Compound & Case & Theory & Remark & Result \\
\hline
5-layer stack of MoS2 in AbA CaC AbA BaB AbA stacking & stacking order: bottom → top, anions: uppercase & rev-vdW-DF2 & not checked against measurements & ⟨φ⟩_2 − ⟨φ⟩_1 (layer averages of the electrostatic potential at the atoms, numbered from the lowest layer) 70.3 mV; ⟨φ⟩_3 − ⟨φ⟩_2 (layer averages of the electrostatic potential at the atoms, numbered from the lowest layer) -62.1 mV; ⟨φ⟩_4 − ⟨φ⟩_3 (layer averages of the electrostatic potential at the atoms, numbered from the lowest layer) -1.6 mV; ⟨φ⟩_5 − ⟨φ⟩_4 (layer averages of the electrostatic potential at the atoms, numbered from the lowest layer) -8.7 mV \\
a 3-layer stack of WS2 in AbA BcB AbA stacking & sites lettered from the bottom, anions in capitals & rev-vdW-DF2 & not checked against measurements & ⟨φ⟩_2 − ⟨φ⟩_1 (layer averages of the electrostatic potential at the atoms, numbered from the lowest layer) -51.6 mV; ⟨φ⟩_3 − ⟨φ⟩_2 (layer averages of the electrostatic potential at the atoms, numbered from the lowest layer) 51.6 mV \\